wurtzite GaN (P63mc), Sc on Ga's site next to interstitial H, net spin 1 μB at charge 0 and 0 μB at charge -1 by DFT (r2SCAN) (remark: one charge is never the lowest (negative U); the pair isn't bound at some charges; this method missed its lab check) => trap level Et − Ev (1-/0) 1.09 eV, trap depth Ec − Et (1-/0) 1.27 eV
vapor-phase oxidative addition (OA) step Co(CH2CHCH2)(CO)2 + NH3 → CoH(CH2CHCH2)(NH2)(CO)2 by transition-state theory with Eckart tunneling on CCSD(T)//ωB97X-D3(BJ) (remark: the same calculation in ωB97M-V missed its lab check on rates; a large T1 diagnostic; may be far slower at low pressure; its basis overbinds saddles with such heavy atoms, so the barrier is probably too low) => common logarithm of the high-pressure limiting rate coefficient in cm³ molecule⁻¹ s⁻¹ at 100 °C -31.4, common logarithm of the high-pressure limiting rate coefficient in cm³ molecule⁻¹ s⁻¹ at 200 °C -27.6, common logarithm of the high-pressure limiting rate coefficient in cm³ molecule⁻¹ s⁻¹ at 300 °C -25.1, common logarithm of the high-pressure limiting rate coefficient in cm³ molecule⁻¹ s⁻¹ at 400 °C -23.3
reaction C2* → 2 C* on Ru(0001) precovered with 11.8 F per nm², cell cross-section 1.02 nm^2 by RPBE//rev-vdW-DF2 (remark: not checked against measurements; the layer rearranges into a higher form than its reference, and a lower one may exist) => reaction energy with each species adsorbed separately 0.08 eV
a-GaZnO (Ga:Zn = 1:5), Zn atom (with a share of the trapped electrons; neighbours O at 1.94, 2.00 and 2.16 Å; nearest metal Zn at 2.54 Å; 3.7 Å from the defect) at interstitial H (charge -1; as a hydroxyl; nearest metals Zn at 2.4 Å, Zn at 2.4 Å, Zn at 2.6 Å, Zn at 2.6 Å and Zn at 3.3 Å) by LAK on r2SCAN geometries (remark: such values missed their lab check; a learned potential made the glass; it may ionize in a larger cell; metals trap two of the electrons, and in HSE06 such forms are almost never as stable as charge +1; includes a lasting rearrangement of the glass) => ⁶⁷Zn quadrupole coupling constant (C_Q) 19.2 MHz, η (EFG) 0.86
a-SiBCN (8 at.% H, Si28B24N54C8H10 supercell), reaction Si-C + H2 → Si-H + H-C of one molecule with one Si-C bond, for a single bond of 1.9 Å chosen as representative, the attacked Si having 2 N and 2 C nearest neighbours and the leaving C having 2 B and 2 Si at 95°, 115° and 130° to the bond, molecule adjacent prior to reaction by r2SCAN+rVV10 (remark: the glass is a bond-switching model) => Bader atomic charge Q of the attacked silicon centre 2.90 e, partial charge (Bader) on the leaving C -2.60 e, Bader charge on the attacking H atom of the molecule 0.00 e, Bader charge on the transferred H atom -0.10 e
slab model of the orthorhombic Pbcn Hf0.5Zr0.5O2 (101) surface (free-standing, 3 cation layers), Miller indices referred to a 4.9 × 5.7 × 5.2 Å cell, alternating Hf and Zr planes, clean surface by r2SCAN+rVV10 (remark: not checked against measurements; the film left that phase as it relaxed, and what it became depends on the search) => average Bader charge on the cations of cation plane 1, counting from the surface of higher vacuum energy 2.62 e, average Bader charge on the cations of cation plane 2, counting from the surface of higher vacuum energy 2.63 e, average Bader charge on the cations of cation plane 3, counting from the surface of higher vacuum energy 2.58 e
the gas-phase dissociation GaCl(NH2)2 → Ga(NH2)2 + Cl by CCSD(T)//ωB97X-D3(BJ) (remark: not checked against measurements) => bond cleavage energy at 0 K 4.59 eV
low quartz (SiO2), point defect Si_i, spin-polarized, total moment 0 μB at charge state +2 and 1 μB at charge state +1, not the lowest-energy structure but a metastable one at charge state +1 by DD-r2SCAN + one-dimensional multiphonon theory with HSE06 coupling (remark: one vibration describes it poorly; other routes probably dominate; depends on where the coupling is taken; such values missed their lab check badly, and real capture can be far faster) => direct multiphonon electron capture cross-section at room temperature, charge state +2 1.3e-20 cm²
4H-SiC, (Al_Si–Vac_C) defect complex, 4H polytype, charge -2, spin 1/2, on the hexagonal site of Si and the quasi-cubic site of C, about Cs symmetry, nucleus: Si with 3 C at 1.90 to 1.94 Å, with the most spin, mean of 2 alike by PBEsol on HSE06 geometries (remark: the isotropic part lacks core polarization) => ²⁹Si isotropic hyperfine coupling constant -299 MHz, b(²⁹Si) (A∥ = a + 2b) -26.9 MHz
hydroxylated α-Al2O3(0001), with 15.3 bridging OH per nm², band of the umbrella of CH3 bonded to Si (3 modes per cell) at the reacting site after the step O-H* + SiMe3(NMe2) → O-SiMe3* + HNMe2, 1.4 nm² cell by r2SCAN+rVV10 (remark: such values missed their lab check in r2SCAN+rVV10; the product may have lower forms) => harmonic freq. (intensity-weighted avg.) 1241 1/cm, ν̃_harm with H replaced by ²H 990 1/cm
β-Si3N4, point defect O_i, charge +1, spin 1/2, about C1 symmetry, nucleus: Si with 1 O at 1.66 Å and 3 N at 1.68 to 1.70 Å, 2.73 Å from the atom with the most spin by PBEsol on HSE06 geometries => ∫(ρ↑ − ρ↓) dV over the atom's Voronoi cell 0.014 electrons
a-SiOCN (11 at.% H, Si40O40N18C10H14 supercell), reaction Si-O + H2 → Si-H + H-O of one molecule with one Si-O bond, pre-reactive complex for attack on Si with 3 O and 1 C neighbours, at one 1.67 Å bond chosen for a low-lying transition state, the departing O joined to 2 Si at 158° to the bond by r2SCAN+rVV10 (remark: the glass is a bond-switching model) => Si–O distance (attacked atom to leaving atom) 1.67 Å, Si(attacked)–H(attacking, from the molecule) distance 6.18 Å, d(H_attacking–H_transferred) 0.75 Å, O···H distance (leaving atom to transferred atom) 6.09 Å
homogeneous gas reaction NbF5 + SiCl2 → Nb(SiCl2F)F4 (bond insertion) by ωB97X-D3(BJ) => ΔrS(298 K, 1 bar) -146.7 J/(mol K), ΣZPE(products) − ΣZPE(reactants) 6.3 kJ/mol
fluorinated wurtzite ZnO(10-10), with 11.9 F per nm², ligand transfer F* + SOCl2 → Cl* + SOFCl, which hands Cl to a top Zn atom (originally bonded to 4 F and 1 O), 1.34 nm² cell by RPBE//r2SCAN+rVV10 (remark: not checked against measurements; the surface is metastable, as it has a lower form) => binding energy of the reactant on the surface before reaction (negative if bound) 0.69 eV, reaction energy before product desorption, relative to the separated reactants 1.42 eV, reaction energy with the surface in its lowest-energy configuration found, separated reactants to separated products -0.36 eV
the reaction Ir(acac)3(g) + 57/4 O2(g) → Ir(s) + 9 CO2(g) + 6 CO(g) + 21/2 H2O(g), acac: acetylacetonate by RPBE//rev-vdW-DF2 (remark: this method missed its lab check, putting depositions too far uphill) => ΔE_elec of reaction -53.02 eV, thermodynamic driving force as ΔG of reaction at 200 °C, each gas at 1 bar -60.58 eV, thermodynamic driving force as ΔG of reaction at 300 °C, each gas at 1 bar -62.09 eV, thermodynamic driving force as ΔG of reaction at 400 °C, each gas at 1 bar -63.61 eV
elementary step Si3H8(ads) + F(ads) → SiH3SiH2SiH2(ads) + HF(ads) on tetragonal WSi2(112) with Si termination by optB88-vdW//rev-vdW-DF2 (remark: the same calculation in rev-vdW-DF2 missed its lab check) => barrier height from the separately adsorbed reactants 2.03 eV
clean Ge(100)-p(2×2) with buckled dimers, surface Ge atom (bonded to 3 Ge, and to I of the adsorbate; 0.5 Å below the adsorbate-free surface's top heavy atom; one of 2 alike) beside reacted SiH2I2 (split into H2ISi (on Ge) and I (on Ge)), 0.78 nm⁻² coverage by r2SCAN+rVV10 (remark: other products may be lower) => smallest bond length d(Ge–Ge) 2.46 Å, longest Ge-Ge bond distance 2.52 Å, Ge–I bond length to the adsorbate 2.58 Å
bilayer of α-In2Se3-type In2S3 (fourfold side down) on α-In2Se3-type In2S3 (fourfold side up) in AcBbA CbBaC stacking, stacking listed bottom to top, anions in uppercase by HSE06 on r2SCAN+rVV10 geometries (remark: not checked against measurements; a layer's own planes slip at some shifts, so it may keep its form only by symmetry) => computed energy band gap 1.84 eV
fluorine on carbon's site in a stack of monoclinic HfO2(001) sandwiched between Ti3AlC(001) electrodes, electrode side of interface 1, 2.1 Å from the interface, 6 Ti neighbours, 7.5×10¹³ /cm² by LAK (remark: one site in one model; includes a wider rearrangement of the stack; far spins add noise; not checked against measurements) => formation energy at the electrode's Fermi level (against F2 molecules and graphite) -1.59 eV
perovskite BaTiO3:Al,F (1 Al_Ti + 1 F_O per 8 f.u.), lowest-energy config. found, stress = 0, SG Cm, pseudocubic a ≤ b ≤ c by DFT-LDA (remark: not checked against measurements) => lattice parameter a 3.914 Å, b 3.914 Å, c 3.984 Å, formula-unit volume 61.05 Å³, mean bridging-anion bond angle between neighbouring octahedra 176.0 degrees
gaseous ZrHCl3, name: trichlorohydridozirconium by CCSD(T)//ωB97X-D3(BJ) (remark: not checked against measurements) => vertical IE 11.40 eV, IE_ad (rearranged cation structure) 9.97 eV, vertical electron affinity 0.94 eV, adiabatic electron affinity Eea 1.44 eV, anion vertical detachment energy 1.91 eV
gas-phase electron-impact dissociative ionization Fe(allyl) + e⁻ → Fe⁺ + allyl + 2e⁻ by r2SCAN-D4//ωB97X-D3(BJ) (remark: not checked against measurements; a ground state's spin is unsure) => thermodynamic threshold energy at 0 K 9.44 eV
Cs adatom on free-standing graphene with a divacancy having 4 edge C atoms substituted by N by r2SCAN+rVV10 (remark: not checked against measurements) => cross-layer diffusion barrier starting at the landing site 8.32 eV
bare (111) facet of CuO, ligand transfer O* + Hhfac → O-H* + hfac*, which hands hfac to a top Cu atom (originally bonded to 3 O), 1.39 nm^2 surface supercell by r2SCAN+rVV10 (remark: not checked against measurements; r2SCAN+rVV10 distorts this crystal's cell) => binding energy of the reactant on the surface before reaction (negative if bound) -1.19 eV, ΔE_rxn (separated reactants → product) -2.29 eV, reaction energy (from the separated reactants to the product, in the surface's lowest form found) -2.42 eV
Si-I, (Al_Si–Au_Si) defect complex, charge -1, spin 1/2, about Cs symmetry, nucleus: Au with 3 Si at 2.36 to 2.40 Å and 1 Al at 2.53 Å, part of the defect, 2.4 Å from the atom with the most spin by hybrid DFT (HSE06) (remark: transition-metal guests' couplings missed their lab check; the orbital term is left out, and may be large) => ¹⁹⁷Au isotropic hyperfine coupling constant -38.8 MHz, ¹⁹⁷Au hyperfine anisotropy parameter (A∥ − a_iso)/2 19.3 MHz
gaseous HfBr2⁺, doublet, cation of: hafnium dibromide by ωB97X-D3(BJ) => zero-point energy 0.043 eV
ZnInGaO4 (R3m), Er on Zn's site, ordered model, charge +1, no free-carrier scattering, 1e20 defects/cm³, averaged over directions by HSE06 (partly with r2SCAN force constants) + T-matrix and Boltzmann transport (remark: the same calculation in r2SCAN missed its lab check on dopants that give free carriers; the defect's scattering is probably a little low; the real, disordered material conducts heat much less well) => phonon thermal conductivity at 200 K 29.4 W/(m·K), phonon thermal conductivity at 400 K 14.0 W/(m·K), phonon thermal conductivity at 600 K 9.33 W/(m·K)
hexagonal Os (P63/mmc, No. 194), Ni_Os at the (0001) I2 stacking fault by DFT (r2SCAN) (remark: this method missed its lab check; the reference site may not be converged) => change in fault energy per 1% of sites, estimated for a dilute random solid solution -18.1 mJ/m²
interstitial H atom in a stack of amorphous SiO2 between two Ru(0001) electrodes, with 1.1 excess O atoms per nm², 1.1 Å from the outermost atomic plane of the electrode at interface 1, 10.5×10¹³ cm⁻² by hybrid DFT (HSE06) (remark: one site in one model; run without spin; only one void was searched; not checked against measurements) => ΔEf at the gate-electrode Fermi level, H2 molecules as reference -0.73 eV
gaseous n-Si4H10, name: tetrasilane by r2SCAN-D4//ωB97X-D3(BJ) => adiabatic ionization energy (AIE) 8.59 eV
polar orthorhombic (Pca21) ZrO2 with Pb on 3.12% of the cation sites and compensating vacancies on 1.56% of the O sites, stress-free boundary conditions, one quasirandom Zr31PbO63 simulation cell, whole-cell polarization switching that swaps polar and spacer layers by r2SCAN+rVV10 => volume per cation at the transition state 34.25 Å³, computed energy band gap (at the transition state) 3.39 eV
Al(CH3CH(CH2)CH3)Cl* → Al(CH3CH(CH2)CH3)* + Cl* on Al-terminated RuAl(100) by rev-vdW-DF2 (remark: this method missed its lab check) => barrier height from the adsorbed reactant to the transition state 0.56 eV